compound  system  method  remark  result
an isolated pair of neutral Li and Cu atoms  lowest electronic state found, head-on collision, by centre-of-mass energy  scalar-relativistic CCSD(T)  not checked against measurements  distance of closest approach (at 1000 eV) 0.2632 Å; distance of closest approach (at 3000 eV) 0.1554 Å
isolated neutral Ar–Rb atom pair  lowest-energy state found, zero impact parameter, as a function of c.m. collision energy  scalar-relativistic LDA  not checked against measurements  distance of closest approach (at 1000 eV) 0.539 Å; distance of closest approach (at 3000 eV) 0.3656 Å
isolated neutral Si–Ti atom pair  lowest-energy state found, zero impact parameter, as a function of c.m. collision energy  scalar-relativistic PBE0  not checked against measurements  distance of closest approach (at 1000 eV) 0.4371 Å; distance of closest approach (at 3000 eV) 0.2837 Å
an isolated pair of neutral Ba and Ta atoms  lowest electronic state found, head-on collision, by centre-of-mass energy  scalar-relativistic r2SCAN  not checked against measurements; lacks spin-orbit coupling, which matters here  distance of closest approach (at 1 eV) 2.115 Å; distance of closest approach (at 3 eV) 2.002 Å; distance of closest approach (at 10 eV) 1.796 Å; distance of closest approach (at 30 eV) 1.557 Å; distance of closest approach (at 100 eV) 1.269 Å
an isolated pair of neutral Al and Ge atoms  lowest electronic state found, head-on collision, by centre-of-mass energy  scalar-relativistic CCSD(T)  not checked against measurements  distance of closest approach (at 1 eV) 1.806 Å; distance of closest approach (at 3 eV) 1.690 Å; distance of closest approach (at 10 eV) 1.470 Å; distance of closest approach (at 30 eV) 1.200 Å; distance of closest approach (at 100 eV) 0.905 Å; distance of closest approach (at 300 eV) 0.688 Å
an isolated pair of neutral Cl and Br atoms  lowest electronic state found, head-on collision, by centre-of-mass energy  scalar-relativistic LDA  not checked against measurements  distance of closest approach (at 1 eV) 1.661 Å; distance of closest approach (at 3 eV) 1.599 Å; distance of closest approach (at 10 eV) 1.461 Å; distance of closest approach (at 30 eV) 1.274 Å; distance of closest approach (at 100 eV) 1.020 Å; distance of closest approach (at 300 eV) 0.759 Å
isolated neutral Ti–Zn atom pair  lowest-energy state found, zero impact parameter, as a function of c.m. collision energy  scalar-relativistic CCSD(T)  not checked against measurements  distance of closest approach (at 1 eV) 2.232 Å; distance of closest approach (at 3 eV) 1.903 Å; distance of closest approach (at 10 eV) 1.556 Å; distance of closest approach (at 30 eV) 1.257 Å; distance of closest approach (at 100 eV) 0.968 Å; distance of closest approach (at 300 eV) 0.728 Å
isolated neutral Y–Lu atom pair  lowest-energy state found, zero impact parameter, as a function of c.m. collision energy  scalar-relativistic ωB97M-V  not checked against measurements  distance of closest approach (at 1 eV) 2.238 Å; distance of closest approach (at 3 eV) 2.011 Å; distance of closest approach (at 10 eV) 1.743 Å; distance of closest approach (at 30 eV) 1.471 Å; distance of closest approach (at 100 eV) 1.179 Å; distance of closest approach (at 300 eV) 0.932 Å
isolated neutral Pd–Au atom pair  lowest-energy state found, zero impact parameter, as a function of c.m. collision energy  scalar-relativistic LDA  not checked against measurements  distance of closest approach (at 1000 eV) 0.743 Å; distance of closest approach (at 3000 eV) 0.547 Å
an isolated pair of neutral Be and Lu atoms  lowest electronic state found, head-on collision, by centre-of-mass energy  scalar-relativistic Hartree-Fock  not checked against measurements  distance of closest approach (at 1 eV) 2.051 Å; distance of closest approach (at 3 eV) 1.789 Å; distance of closest approach (at 10 eV) 1.392 Å; distance of closest approach (at 30 eV) 1.079 Å; distance of closest approach (at 100 eV) 0.800 Å; distance of closest approach (at 300 eV) 0.574 Å
isolated neutral Cr–Kr atom pair  lowest-energy state found, zero impact parameter, as a function of c.m. collision energy  scalar-relativistic ωB97M-V  not checked against measurements  distance of closest approach (at 1 eV) 2.281 Å; distance of closest approach (at 3 eV) 1.954 Å; distance of closest approach (at 10 eV) 1.635 Å; distance of closest approach (at 30 eV) 1.350 Å; distance of closest approach (at 100 eV) 1.051 Å; distance of closest approach (at 300 eV) 0.806 Å
isolated neutral Ge–Sb atom pair  lowest-energy state found, zero impact parameter, as a function of c.m. collision energy  scalar-relativistic Hartree-Fock  not checked against measurements  distance of closest approach (at 1000 eV) 0.654 Å; distance of closest approach (at 3000 eV) 0.4648 Å
isolated neutral N–Re atom pair  lowest-energy state found, zero impact parameter, as a function of c.m. collision energy  scalar-relativistic LDA  not checked against measurements  distance of closest approach (at 300 eV) 0.659 Å; distance of closest approach (at 1000 eV) 0.4604 Å; distance of closest approach (at 3000 eV) 0.3109 Å
isolated neutral Be–Cs atom pair  lowest-energy state found, zero impact parameter, as a function of c.m. collision energy  scalar-relativistic PBE0  not checked against measurements  distance of closest approach (at 1 eV) 2.388 Å; distance of closest approach (at 3 eV) 1.986 Å; distance of closest approach (at 10 eV) 1.519 Å; distance of closest approach (at 30 eV) 1.202 Å; distance of closest approach (at 100 eV) 0.862 Å; distance of closest approach (at 300 eV) 0.607 Å
isolated neutral Zr–I atom pair  lowest-energy state found, zero impact parameter, as a function of c.m. collision energy  scalar-relativistic PBE0  not checked against measurements  distance of closest approach (at 1 eV) 2.052 Å; distance of closest approach (at 3 eV) 1.972 Å; distance of closest approach (at 10 eV) 1.801 Å; distance of closest approach (at 30 eV) 1.568 Å; distance of closest approach (at 100 eV) 1.254 Å; distance of closest approach (at 300 eV) 0.966 Å
pair of neutral Re atoms in vacuum  lowest-energy state found, zero impact parameter, as a function of c.m. collision energy  scalar-relativistic Hartree-Fock  not checked against measurements  distance of closest approach (at 300 eV) 0.987 Å; distance of closest approach (at 1000 eV) 0.762 Å; distance of closest approach (at 3000 eV) 0.580 Å